| Crystal | Symmetry | Case | Method | Remark | Result |
|---|---|---|---|---|---|
| BaHgS2 | Pmc21 | - | r2SCANh | - | static permittivity 14.0 |
| CrMnB3 | Cmcm | - | r2SCAN | - | density 5.75 g/cm³; energy above competing phases 79 meV/atom; cohesive energy 5.38 eV/atom; states at Fermi level 0.45 per eV per atom |
| juangodoyite Na2Cu(CO3)2 | P21/c | - | r2SCAN+U | without scattering by spins | lattice thermal conductivity along a at 300 K by the Boltzmann equation in r2SCAN+U 1.21 W/(m K); lattice thermal conductivity along b at 300 K by the Boltzmann equation in r2SCAN+U 1.82 W/(m K); lattice thermal conductivity along c at 300 K by the Boltzmann equation in r2SCAN+U 1.55 W/(m K); lattice thermal conductivity in its best direction at 300 K by the Boltzmann equation in r2SCAN+U 1.82 W/(m K); mean lattice thermal conductivity with one isotope of each element at 300 K by the Boltzmann equation in r2SCAN+U 1.55 W/(m K) |
| BaCdSbF | P4/nmm | - | r2SCAN+rVV10 | - | net moment 0.00 μB/atom |
| Li4GaSbO6 | C2 | - | r2SCAN | - | density 4.76 g/cm³; energy above competing phases -8 meV/atom; cohesive energy 4.47 eV/atom |
| MgAl2GeN4 | I-42m | temperature: 300 | PBEsol | - | lattice thermal conductivity in its best direction at 300 K by the Boltzmann equation in PBEsol 84.56 W/(m K); mean lattice thermal conductivity with one isotope of each element at 300 K by the Boltzmann equation in PBEsol 94.08 W/(m K); share of the heat-carrying phonons' scattering that is by four-phonon collisions at 300 K by the Boltzmann equation in PBEsol 1.7 %; free path beyond which half of the heat is carried at 300 K by the Boltzmann equation in PBEsol 177.3 nm; lattice thermal conductivity along a at 300 K by the Boltzmann equation in PBEsol 84.56 W/(m K); lattice thermal conductivity along b at 300 K by the Boltzmann equation in PBEsol 84.56 W/(m K) |
| KScS2 | R-3m | - | r2SCAN+rVV10 | - | electron mass in the lightest direction 0.63 mₑ; electron mass in the heaviest direction 1.03 mₑ; electrons' distance to the next band at their edge 1.75 eV; electrons' least distance to the next band, among the states near their edge 1.59 eV; distance from the electrons' edge to the other spin's 0.00 eV; hole mass in the lightest direction 0.51 mₑ |
| TbFeAl | Amm2 | - | r2SCAN | - | volume 18.5 Å³/atom |